r2SCAN+rVV10 run on Cs2YCuBr6 in Fm-3m finished: average atomic basin volume of cesium from Bader analysis = 37.7 Å³, average atomic basin volume of yttrium from Bader analysis = 14.6 Å³, average atomic basin volume of copper from Bader analysis = 13.1 Å³, average atomic basin volume of bromine from Bader analysis = 36.3 Å³